Task: estimate the r2SCAN+rVV10 result for Rb₅Te₃ (#87).
Answer: B/G ratio 1.71, v_l 2.68 km s⁻¹, sound velocity v_T (shear mode) 1.53 km s⁻¹, Debye sound velocity v_D 1.70 km s⁻¹, characteristic Debye temperature Θ 146 K and minimum lattice thermal conductivity 0.27 W/m-K

Q: What does DFT (r2SCAN) give for HfZrNb2Ge2 (I4mm) (remark: metallic, and in good metals electrons carry most of the heat)?
A: The B/G ratio is 2.26, the v_l is 5.22 km s⁻¹, the sound velocity v_T (shear mode) is 2.75 km s⁻¹, the Debye sound velocity v_D is 3.08 km s⁻¹, the characteristic Debye temperature Θ is 347 K and the minimum lattice thermal conductivity is 0.86 W/m-K.

Q: What does r2SCAN+rVV10 give for Ba₃P₂ (#122)?
A: The B/G ratio is 1.69, the v_l is 3.53 km s⁻¹, the sound velocity v_T (shear mode) is 2.03 km s⁻¹, the Debye sound velocity v_D is 2.25 km s⁻¹, the characteristic Debye temperature Θ is 205 K and the minimum lattice thermal conductivity is 0.39 W/m-K.

Task: estimate the DFT (r2SCAN) result for InIr₂B₂ (#139) (remark: metallic, and in good metals electrons carry most of the heat).
Answer: B/G ratio 2.76, v_l 4.63 km s⁻¹, sound velocity v_T (shear mode) 2.29 km s⁻¹, Debye sound velocity v_D 2.57 km s⁻¹, characteristic Debye temperature Θ 329 K and minimum lattice thermal conductivity 0.95 W/m-K

Q: What does DFT (r2SCAN) give for GaTi₄AsN₂ (#187) (remark: metallic, and in good metals electrons carry most of the heat)?
A: The B/G ratio is 1.55, the v_l is 7.42 km s⁻¹, the sound velocity v_T (shear mode) is 4.37 km s⁻¹, the Debye sound velocity v_D is 4.84 km s⁻¹, the characteristic Debye temperature Θ is 615 K and the minimum lattice thermal conductivity is 1.6 W/m-K.

Task: estimate the DFT (r2SCAN) result for PtIr₂Mg₃YLa₂ (#38) (remark: metallic, and in good metals electrons carry most of the heat).
Answer: B/G ratio 2.59, v_l 3.90 km s⁻¹, sound velocity v_T (shear mode) 1.97 km s⁻¹, Debye sound velocity v_D 2.21 km s⁻¹, characteristic Debye temperature Θ 235 K and minimum lattice thermal conductivity 0.56 W/m-K

Q: What does DFT (r2SCAN) give for Pd₄Ca₂P₃ (#119) (remark: metallic, and in good metals electrons carry most of the heat)?
A: The B/G ratio is 3.03, the v_l is 5.16 km s⁻¹, the sound velocity v_T (shear mode) is 2.47 km s⁻¹, the Debye sound velocity v_D is 2.77 km s⁻¹, the characteristic Debye temperature Θ is 316 K and the minimum lattice thermal conductivity is 0.82 W/m-K.

Task: estimate the DFT (r2SCAN) result for TaSnScO₆ (#102).
Answer: B/G ratio 2.08, v_l 7.15 km s⁻¹, sound velocity v_T (shear mode) 3.87 km s⁻¹, Debye sound velocity v_D 4.32 km s⁻¹, characteristic Debye temperature Θ 562 K and minimum lattice thermal conductivity 1.6 W/m-K